* Al₂Br₆S₆Ti₃ (P3̄1m): r²SCAN+rVV10 total magnetic moment per atom 0.0 μB per atom
* Ba₃Cu₃LaNiO₈ (C2/c): r2SCAN meta-GGA total magnetic moment per atom 0.0 μB per atom
* F₅KSn (P4/mmm): r²SCAN+rVV10 total magnetic moment per atom 0.0 μB per atom
* anti-post-perovskite NPV₃: r2SCAN meta-GGA total magnetic moment per atom 0.0 μB per atom
* ThNi2Si (P63/mmc): r2SCAN meta-GGA total magnetic moment per atom 0.0 μB per atom
* FeNbO4 (I41md): r²SCAN+U total magnetic moment per atom 0.0 μB per atom
* La₂O₅Se₂Ti₂ (I4/mmm): HSE06 hybrid DFT total magnetic moment per atom 0.0 μB per atom
* B₂Cd₇Ti₂ (P6̄m2): r2SCAN meta-GGA total magnetic moment per atom 0.0 μB per atom
* Ca₂Ga₂H₂O₈Si (I4̄2m): r²SCAN+rVV10 total magnetic moment per atom 0.0 μB per atom
* Li5Yb2PbBi2 (I4mm): r²SCAN+rVV10 (remark: the magnetic order is undecided) total magnetic moment per atom 0.0 μB per atom
* CdNa₂O₂ (Pbcn): DFT (PBE) total magnetic moment per atom 0.0 μB per atom
* Cs₂F₅LiMo (P4/mmm): r²SCAN+U total magnetic moment per atom 0.0 μB per atom
* ordered TiSe₀.₅S₁.₅ (P3̄m1): r²SCAN+rVV10 total magnetic moment per atom 0.0 μB per atom
* CsFeGeO₄ (P6₃): r²SCAN+U total magnetic moment per atom 0.0 μB per atom
* MgSe₂Tl₂ (P3̄m1): r²SCAN+rVV10 total magnetic moment per atom 0.0 μB per atom
* CsInSn2Te6 (P1): DFT (PBEsol) total magnetic moment per atom 0.0 μB per atom
* tetraphosphorus nonaoxide (P₄O₉) (R3m): r²SCAN+D4 total magnetic moment per atom 0.0 μB per atom
* rhodium vanadate (RhVO₄) (Cmmm): DFT (PBE) total magnetic moment per atom 0.0 μB per atom
* magnesium antimonate (MgSb₂O₆) (P3̄1m): HSE06 hybrid DFT total magnetic moment per atom 0.0 μB per atom
* HfSi (Fm-3m): DFT (PBE) total magnetic moment per atom 0.0 μB per atom
* Cl₆CsSr₂Tl (I4/mmm): r2SCAN meta-GGA total magnetic moment per atom 0.0 μB per atom
* MgSnSr (F4̄3m): r2SCAN meta-GGA total magnetic moment per atom 0.0 μB per atom
* CrMoO₄ (Pm): r²SCAN+U (remark: the magnetic order is undecided) total magnetic moment per atom 0.7 μB per atom
* 3R-niobium diselenide: r²SCAN+D4 (remark: the magnetic order is undecided) total magnetic moment per atom 0.3 μB per atom